crystal  case  theory  remark  quadrupole coupling C_Q of ²H [MHz]  field-gradient asymmetry η
amorphous In-Zn oxide (In:Zn = 5:1)  H atom (of a hydroxyl; nearest O at 0.978 and 1.84 Å; its O has In at 2.09 Å (which has 5 O), In at 2.16 Å (6 O)) at an O vacancy holding two H (charge +2; as one H on metal and a hydroxyl; the missing O was bonded to 2 In and 1 Zn; nearest metals Zn at 1.8 Å, In at 2.2 Å, In at 2.5 Å, In at 3.4 Å and In at 3.4 Å)  DFT-r2SCAN  such values missed their lab check, which had only other elements; a learned potential made the glass  0.253  0.07
a-InGaO (In:Ga = 1:2)  H atom (neighbours Ga at 1.56 Å (which has 4 O); nearest O at 2.56 and 2.59 Å) at an O vacancy holding one H (charge -1; as H on metal; the missing O was bonded to 1 In and 2 Ga; nearest metals Ga at 1.6 Å, In at 1.7 Å, Ga at 2.1 Å, Ga at 3.2 Å and Ga at 3.8 Å)  DFT-r2SCAN  such values missed their lab check, which had only other elements; a learned potential made the glass; metals trap two of the electrons, and in HSE06 such forms are almost never as stable as charge +1  0.076  0.03
a-GaZnO (Ga:Zn = 1:1)  H atom (neighbours Ga at 1.65 Å (which has 3 O), Zn at 1.84 Å (3 O); nearest O at 2.63 and 2.71 Å) at an O vacancy holding one H (charge -1; as H on metal; the missing O was bonded to 2 Ga and 2 Zn; nearest metals Ga at 1.7 Å, Zn at 2.1 Å, Ga at 2.3 Å, Zn at 2.4 Å and Zn at 2.8 Å)  DFT-r2SCAN  such values missed their lab check, which had only other elements; a learned potential made the glass; it may ionize in a larger cell; metals trap two of the electrons  0.064  0.31
amorphous In-Zn oxide (In:Zn = 1:5)  H atom (neighbours Zn at 1.71 Å (which has 3 O), Zn at 1.80 Å (2 O), Zn at 1.86 Å (3 O); nearest O at 2.71 and 2.73 Å) at an O vacancy holding two H (charge 0; as two H on metals; the missing O was bonded to 4 Zn; nearest metals Zn at 1.7 Å, Zn at 2.0 Å, Zn at 2.1 Å, Zn at 2.6 Å and In at 3.1 Å)  DFT-r2SCAN  such values missed their lab check, which had only other elements; a learned potential made the glass  -0.041  0.71